Task: estimate the optB88-vdW result for the (010) surface plane of Hf2ZrRhAu2Al3 (space group #38) (11.6-Å-thick slab).
Answer: DOS near EF (about ±0.2 eV) 0.567 states/eV per atom

Q: What does HSE06 hybrid DFT give for Mg2RhCoSb2 (space group C2/c)?
A: The DOS near EF (about ±0.4 eV) is 0.275 states/eV per atom, the degree of spin polarisation around EF is -6.56 % and the maximum local spin moment is 1.810 μ_B.

Q: What does r2SCAN+D3(BJ) give for the (100) surface plane of Sr2IrO3 (space group #71) (3.6-Å-thick slab)?
A: The surface energy γ is 1.2 J/m^2.

Task: estimate the HISS result for a freestanding sheet of Sn3S4Se2 (space group #146) (1-layer slab).
Answer: calculated VBM–CBM gap 2.3 eV